Simulation summary

At the revTPSS level, ZrSiC2 [P3m1] (-0.75% biaxial strain in the (0001) plane) (remark: doubtful: the gap is so narrow that the bands may be inverted) shows a hole mass (harmonic mean over directions) of 0.249 m_e.
At the rVV10 level, C15H26O3S [P1] (at 1 GPa) (remark: doubtful: the cell may not be fully relaxed) shows a hole mass (harmonic mean over directions) of 4.069 m_e.
According to TASK, Rb2LiAuH6 [I4/mmm] (+1% strain along [100], no Poisson relaxation) (remark: doubtful) has a hole mass (harmonic mean over directions) of 1.108 m_e.
At the LDA level, CBr4 [I-42m] (under an applied pressure of 2 GPa) shows a hole mass (harmonic mean over directions) of 0.901 m_e.
At the GGA-PBEsol level, BaTa2O6 [C2/m] shows a hole mass (harmonic mean over directions) of 1.249 m_e.
At the mBEEF level, SrMg2As2O8 [R-3] (remark: doubtful) shows a hole mass (harmonic mean over directions) of 3.289 m_e.
According to LDA, Y2O2Te [I4/mmm] has a hole mass (harmonic mean over directions) of 0.421 m_e.
At the GGA-PBEsol level, Au2AlAsSe4 [I-4] shows a hole mass (harmonic mean over directions) of 0.437 m_e.
At the LDA level, La2CCl2 [P-3m1] shows a hole mass (harmonic mean over directions) of 1.974 m_e.
According to AM05, AuGaSTe [Cc] has a hole mass (harmonic mean over directions) of 0.604 m_e.
According to HISS, Fr2AsOF5 [I4mm] (remark: doubtful) has a hole mass (harmonic mean over directions) of 2.646 m_e.
At the HSE level, GdOH [R-3m] shows a hole mass (harmonic mean over directions) of 0.822 m_e and a largest spin moment on one atom of 6.845 μB.